{"compound": "BePb3S4", "space_group": "I-42m", "method": "LDA", "remark": "doubtful: the gap is so narrow that the bands may be inverted", "harmonic mean of the directional hole effective masses [mₑ]": 0.479}
{"compound": "BaSrAgBi", "space_group": "F-43m", "method": "HSE06", "remark": "doubtful: the gap is so narrow that the bands may be inverted", "harmonic mean of the directional hole effective masses [mₑ]": 0.159}
{"compound": "brookite TiO2", "space_group": "Pbca", "system": "+1.5% uniaxial strain along [100]", "method": "GFN1-xTB (tight binding)", "harmonic mean of the directional hole effective masses [mₑ]": 3.255, "strain energy per atom [meV/atom]": 0.995, "uniaxial stress (tension positive) [GPa]": 2.174, "lab value": "unstrained TiO2 (anatase, I41/amd): hole mass = 0.8 m_e"}
{"compound": "corundum-type Mg4Ta2O9", "space_group": "P-3c1", "system": "(11-20) in-plane biaxial strain of -2%", "method": "PBEsol", "remark": "doubtful", "harmonic mean of the directional hole effective masses [mₑ]": 1.225}
{"compound": "AlB4N5", "space_group": "I-4m2", "system": "(100) in-plane biaxial strain of -1%", "method": "TASK", "harmonic mean of the directional hole effective masses [mₑ]": 0.934}
{"compound": "C6H6O7", "space_group": "P212121", "method": "r2SCAN+rVV10", "harmonic mean of the directional hole effective masses [mₑ]": 7.172}
{"compound": "CaNbNO2", "space_group": "I4/mcm", "method": "LDA", "harmonic mean of the directional hole effective masses [mₑ]": 0.392}
{"compound": "Si2CN4", "space_group": "Aea2", "method": "GLLB-SC", "remark": "doubtful", "harmonic mean of the directional hole effective masses [mₑ]": 2.112}